DFT results

Q: What does ωB97M-V//PBE0-D3(BJ) give for the gas-phase reaction Mg(hmds)2 → Mg(hmds) + hmds (hmds: bis(trimethylsilyl)amido) (remark: not checked against measurements)?
A: The bond dissociation enthalpy at 298 K is 420.1 kJ/mol, the Gibbs energy of reaction at 298 K and 1 bar is 367 kJ/mol, the Gibbs energy of reaction at 500 K and 1 bar is 326 kJ/mol and the Gibbs energy of reaction at 700 K and 1 bar is 285 kJ/mol.

Task: estimate the PBE0-D3(BJ)//ωB97X-D3(BJ) result for the gas-phase dissociative ionization e⁻ + Co(OMe)2 → Co(OMe)⁺ + OCH3 + 2 e⁻ (remark: not checked against measurements).
Answer: thermochemical threshold energy at 0 K 11.29 eV